First-principles data

Within HSE06 on r2SCAN+rVV10 geometries, a free-standing (101) film of 8 cation layers cut from polar orthorhombic (Pca21) ZrO2 (polar axis c, at -1.5% biaxial strain, with 1 × (OH⁻ added on the positive face and H⁺ added on the negative face) per 36 Å² cell) (remark: not checked against measurements; the bare film is only metastable; sensitive to the arrangement of H) is found to have a ΔIP vs. bare film (bulk VBM reference, mean of both surfaces) of -0.40 eV. Within HSE06 on r2SCAN+rVV10 geometries, a free-standing HfO2 slab (parent phase: tetragonal P42/nmc, orientation: (001), cation layers: 6) (orientation given for a 3.6 × 3.6 × 5.2 Å bulk cell, each surface with 2 NH in place of 2 O per 25 Å²) (remark: not checked against measurements; the bare film is only metastable; it may have no barrier to the lower form; sensitive to the arrangement of H; only metastable) is found to have a ΔIP vs. bare film (bulk VBM reference, mean of both surfaces) of -1.89 eV.